## one In atom on free-standing pristine monolayer 1T-ZrS2, where it lands, in a periodic sheet of 48 atoms
HSE06+rVV10 on r2SCAN+rVV10 geometries results
remark: the spin state depends on the k-mesh
highest occupied level relative to vacuum on the atom side: -4.91 eV
lowest unoccupied level relative to vacuum on the atom side: -4.66 eV

## polar o-ZrO₂ with 6.25% of the cations replaced by Ge, (001) film at +1% biaxial strain, one quasi-random Zr30Ge2O64 cell, uniform polarization reversal through the tetragonal structure
DFT (LDA) results
remark: the same calculation in r2SCAN+rVV10 missed its lab check; the tetragonal structure is distorted; real films switch at far lower fields
theoretical intrinsic coercivity from the steepest slope of the polarization-reversal path, forward: 7.8 MV/cm
intrinsic E_c from the steepest slope of the path (backward): 6.7 MV/cm

## reaction MoF₅(gas) + 5/2 CH₃CH(CH₃)OH(gas) ⟶ Mo(solid) + 5/2 CH₃C(CH₃)O(gas) + 5 HF(gas)
rev-vdW-DF2 results
remark: this method missed its lab check, putting depositions too far uphill
ΔE_el for the reaction: 2.46 eV
reaction free energy at 200 °C with each gas at 1 bar: -0.53 eV
reaction free energy at 300 °C with each gas at 1 bar: -1.09 eV
reaction free energy at 400 °C with each gas at 1 bar: -1.66 eV

## YAl₃N₄ in Cm, Hf incorporated on the Y sublattice, an ordered alloy, with the pure elements as reservoirs
DFT-HSE06 results
remark: a hybrid suits this metal reservoir poorly; not checked against measurements
formation energy for E_F in the middle of the band gap: -1.51 eV
most stable charge state with the Fermi level at midgap: 1 e
formation energy at the VBM for charge state +1: -3.38 eV

## zinc-blende GaAs in F-43m, Mg on Ga's site, charge -1, no free-carrier scattering, 1e20 defects/cm³
PBEsol (partly with r2SCAN force constants) + T-matrix and Boltzmann transport results
remark: the same calculation in r2SCAN missed its lab check on dopants that give free carriers; the defect's scattering is probably a little low
LTC at 300 K with a 20 nm boundary MFP: 5.36 W m-1 K-1
LTC at 300 K with a 100 nm boundary MFP: 10.6 W m-1 K-1
LTC at 300 K with a 1000 nm boundary MFP: 18.3 W m-1 K-1

## MeNH2 adsorbed on Si(100)-(2×1), with one OH and one H on each dimer, and every OH on the same side of the row, coverage 0.85 per nm², intact
rev-vdW-DF2//r2SCAN+rVV10 results
remark: not checked against measurements
adsorption energy E_ads (negative = exothermic): -0.80 eV

## [BF₂(OH)(H₂O)] (solvent: water), tetrahedral, singlet
B3LYP-D4/C-PCM with 12 explicit outer waters results
B–F bond length (avg.): 1.423 Å
mean B–OH bond distance: 1.416 Å
mean B–O(water) bond distance: 1.514 Å
number of H-bonds donated to outer-shell waters: 3
number of hydrogen bonds donated to the solute by outer-shell water molecules: 3

## gaseous SnMe2(NH2)2, name: diamidodimethyltin
B2GP-PLYP-D3(BJ)//ωB97X-D3(BJ) results
remark: not checked against measurements
vertical IP: 8.64 eV
adiabatic ionization energy: 8.01 eV

## Ta₂C in P3̄m1, Co interstitial defect
DFT-r2SCAN results
Bader charge on Co: -1.62 e
Co site moment, m(Co): 0.96 Bohr magnetons
relaxation volume ΔV_rel: 14.1 Å3
minimum Co-Ta distance: 2.24 Å
minimum Co-C distance: 2.50 Å

## the gas-phase dissociative electron attachment e⁻ + Cu(PH3) → Cu⁻ + PH3
PBE0-D3(BJ)//ωB97X-D3(BJ) results
remark: not checked against measurements
reaction threshold energy from thermochemistry at 0 K: -0.60 eV

## tetragonal perovskite BaTiO₃, Ru incorporated on the Ba sublattice
DFT-r2SCAN results
remark: the perfect host is probably unstable at 0 K
shortest Ru–O separation, defect charge -2: 2.09 Å
magnitude of the Ru displacement from its lattice site for defect charge -2: 1.69 Å

## gaseous GeH3(OiPr), name: isopropoxygermane
binary-encounter-Bethe (BEB) theory on Hartree-Fock orbitals with an ωB97M-V threshold results
remark: not checked against measurements
⟨σ_ion v⟩ for Maxwellian electrons at kT_e = 2 eV: 2.1e-16 m³/s
⟨σ_ion v⟩ for Maxwellian electrons at kT_e = 3 eV: 2e-15 m³/s
⟨σ_ion v⟩ for Maxwellian electrons at kT_e = 5 eV: 1.5e-14 m³/s
⟨σ_ion v⟩ for Maxwellian electrons at kT_e = 10 eV: 8.7e-14 m³/s

## C40 NbSi₂ in P6₂22
LAK results
remark: not checked against measurements
ρ₀λ product along a (constant mean free path approximation): 20.0 ×10⁻¹⁶ Ω m²
ρλ along the c axis at constant λ: 20.5 ×10⁻¹⁶ Ω m²
product of bulk resistivity and electron mean free path, averaged over current directions, with constant mean free path: 20.2 ×10⁻¹⁶ Ω m²

## the gas-phase dissociative electron attachment e⁻ + RuF(NH2) → RuF⁻ + NH2
PBE0-D3(BJ)//ωB97X-D3(BJ) results
remark: not checked against measurements
reaction threshold energy from thermochemistry at 0 K: 2.12 eV

## reaction Ru(acac)2(CO)* → Ru(acac)(CO)* + acac* on Ru(10-11), acac: acetylacetonate
rev-vdW-DF2 results
remark: the barrier may be too low, as DFT didn't follow the whole path
TS Ru···O distance (bond cleavage): 2.97 Å
magnitude of the imaginary frequency at the transition state in the rigid-slab approximation: 50 cm-1
net QTAIM charge on the adsorbate in the transition state: -1.37 e
zero-point energy correction to the forward activation energy: -0.01 eV

## sinoite (Si₂N₂O), defect pair of C incorporated on the N sublattice and a vacant N site, charge -1, spin 1/2, about C1 symmetry, nucleus: C with 3 Si at 1.76 Å, part of the defect, 3.06 Å from the atom with the most spin
DFT-HSE06 results
principal ¹³C hyperfine coupling constant of smallest magnitude: -3.15 MHz
¹³C hyperfine principal value A_2 (intermediate in magnitude): -3.63 MHz
¹³C hyperfine principal value A_zz (largest in magnitude): -4.94 MHz
core-polarization correction to the ¹³C Fermi-contact hyperfine coupling: 0.82 MHz

## gas-phase ion-pair formation e⁻ + SiHMe2Cl → SiMe2Cl⁺ + H⁻ + e⁻
ωB97M-V//ωB97X-D3(BJ) results
remark: not checked against measurements
reaction threshold energy from thermochemistry at 0 K: 9.81 eV

## amorphous SiO₂ with free OH at a surface density of 1.4 groups/nm², one impact of a neutral 25 eV Ar atom, incident along the normal, on a line that passes 0.34 Å from O 0.6 Å below the top and 1.46 Å from Si 1.2 Å below the top, slab at 0 K, depths below the host's highest atom, negative above it
r2SCAN molecular dynamics results
remark: the total energy wasn't well conserved; one trajectory, not a mean; a learned potential made the glass
potential energy change ΔV at 49.4 fs along the trajectory: 14.30 eV
potential energy change ΔV at 67.4 fs along the trajectory: 13.90 eV
potential energy change ΔV at 100.4 fs along the trajectory: 12.75 eV
potential energy change ΔV at 148.4 fs along the trajectory: 9.14 eV
potential energy change ΔV at 262.4 fs along the trajectory: 9.02 eV
potential energy change ΔV at 329.9 fs along the trajectory: 7.58 eV

## gas-phase dissociative electron attachment e⁻ + Ni(EtCp)H → Ni(EtCp)⁻ + H
PBE0-D3(BJ)//ωB97X-D3(BJ) results
remark: not checked against measurements; a ground state's spin is unsure
reaction threshold energy from thermochemistry at 0 K: 2.15 eV

## gas-phase dissociative ionization e⁻ + MePO3H2 → CH3PO2OH + H⁺ + 2 e⁻, parent molecule: methylphosphonic acid
ωB97M-V//ωB97X-D3(BJ) results
remark: not checked against measurements
reaction threshold energy from thermochemistry at 0 K: 18.30 eV

## aqueous conversion of [TeCl2(OH)2(H2O)] (distorted square pyramidal, singlet) to [TeCl2(OH)2(H2O)2] (octahedral, singlet), balanced by liquid water
PBE0-D3(BJ)/SMD//B3LYP-D4 with no outer waters results
remark: not checked against measurements
standard Gibbs energy change at 25 °C: 25.4 kJ mol⁻¹

## isolated neutral Na–Ge atom pair, lowest electronic state found, relative to the separate atoms
scalar-relativistic CCSD(T) results
remark: not checked against measurements
pair interaction energy at an interatomic distance of 0.15 Å: 11673.2 eV
pair interaction energy at an interatomic distance of 0.2 Å: 6739.4 eV
pair interaction energy at an interatomic distance of 0.25 Å: 4297.8 eV
pair interaction energy at an interatomic distance of 0.3 Å: 2816.0 eV
pair interaction energy at an interatomic distance of 0.35 Å: 1908.8 eV
pair interaction energy at an interatomic distance of 0.4 Å: 1334.9 eV

## In/Nb co-substituted Pca2₁ HfO₂ (In on 12.5% of cation sites, Nb on 12.5% of cation sites), stress-free, one quasi-random Hf24In4Nb4O64 cell
DFT (LDA) results
mean static dielectric constant at fixed strain: 23.0
κ along the long axis a (static, fixed strain): 20.8
b-axis static k value at fixed strain: 25.2
polar-axis (c) static dielectric constant, strain-clamped: 23.0

## Al(C2H5)Cp adsorbed on Al/Ir-terminated IrAl(110)
optB88-vdW//rev-vdW-DF2 results
remark: the same calculation in rev-vdW-DF2 missed its lab check
energy of formation from Al(s), CH₄(g) and H₂(g): 4.07 eV